DFT results

amorphous Al2O3 film between (110)-oriented tungsten electrodes, Al atom (bonded to 6 O at 1.82 to 2.19 Å; 3.3 Å into the amorphous Al2O3 from the electrode's outer plane) in a stack / PBEsol ΔSCF on r2SCAN geometries (remark: atoms' shifts narrowly missed their lab check; one small model of the interface; the stack has a lower, rebuilt form; the shift's zero is unsure by a few tenths of an eV; the frozen core made Al's shifts 12% off in test molecules) / Al 2p CLS vs. mean BE in a-Al2O3 at 3–5.5 Å from the metal: -0.08 eV / initial-state part of the Al 2p XPS chemical shift, measured from the mean peak position 3–5.5 Å away from the metal in the amorphous Al2O3: -0.01 eV / ΔBE(Al 2p) from final-state screening (vs. a-Al2O3 average at 3–5.5 Å from the metal): -0.07 eV
beta-Si3N4 in P63/m, Al on Si's site next to Si on N's site, charge +2, on the N site with 3 Si at 1.73 Å, atom: Al with 4 N at 1.80 to 2.07 Å, part of the defect / r2SCAN ΔSCF (remark: such values missed their lab check, which had only other elements) / Al 2p core-level shift with respect to Al_Si in the -1 charge state: 3.14 eV / initial-state contribution to the Al 2p core-level shift relative to substitutional Al on the Si site in charge state -1: 3.34 eV / core-hole screening contribution to the Al 2p binding-energy shift with respect to substitutional Al_Si with charge -1: -0.20 eV
amorphous Al2O3 on an amorphous InGaZnO4 substrate, Al atom (bonded to 3 O at 1.76 to 1.78 Å and 1 N at 1.82 Å; bonded to the added N; 0.5 Å into the amorphous Al2O3 from the interface) at an O vacancy with added NH (charge 0; 1.2 Å into the amorphous InGaZnO4 from the interface) in a stack / r2SCAN ΔSCF on HSE06 geometries (remark: atoms' shifts narrowly missed their lab check; one small model of the interface; the frozen core made Al's shifts 12% off in test molecules) / XPS binding-energy shift of Al 2p from the same atom's defect-free value: -0.22 eV
α-Al2O3, Cd replacing Al, charge -1, atom: Al with 6 O at 1.90 to 1.93 Å, 2.9 Å from the defect / PBEsol ΔSCF on r2SCAN geometries (remark: such values missed their lab check, which had only other elements) / binding-energy shift of the Al 2p photoemission peak from its position in the defect-free material: -0.61 eV
(0001) Al0.25Ga0.75N capped with Al2O3, Al atom (bonded to 5 O at 1.81 to 1.97 Å; 2.1 Å from the defect's centre; 1.8 Å into the amorphous Al2O3 from the interface at the Ga face (0001) of Al0.25Ga0.75N) at an O vacancy (charge 0; 0.8 Å into the amorphous Al2O3 from the interface at the Ga face (0001) of Al0.25Ga0.75N) in a stack / r2SCAN ΔSCF on HSE06 geometries (remark: atoms' shifts narrowly missed their lab check; one small model of the interface; the glass has partly ordered; the frozen core made Al's shifts 12% off in test molecules) / XPS binding-energy shift of Al 2p from the same atom's defect-free value: 0.26 eV
2H-AlN, interstitial H atom, charge -1, atom: Al with 1 H at 1.74 Å and 4 N at 1.91 to 1.98 Å, 1.7 Å from the defect / PBEsol ΔSCF on r2SCAN geometries (remark: such values missed their lab check, which had only other elements) / binding-energy shift of the Al 2p photoemission peak from its position in the defect-free material: -0.70 eV
(110) In0.5Ga0.5As capped with Al2O3, Al atom (bonded to 4 O at 1.69 to 1.90 Å; 6.0 Å into the amorphous Al2O3 from the interface) in a stack / HSE06 ΔSCF (remark: atoms' shifts narrowly missed their lab check; one small model of the interface; the alloy is an ordered stand-in; the frozen core made Al's shifts 12% off in test molecules) / Al 2p core-electron binding energy shift (ΔCEBE), with the a-Al2O3 interior average set to zero: -0.41 eV
anatase TiO2, complex of Al replacing Ti and an interstitial H atom, charge 0, atom: Al with 6 O at 1.85 to 1.96 Å, part of the defect / PBEsol ΔSCF on r2SCAN geometries (remark: such values missed their lab check, which had only other elements) / Al 2p core-level shift with respect to Al_Ti in the -1 charge state: 0.08 eV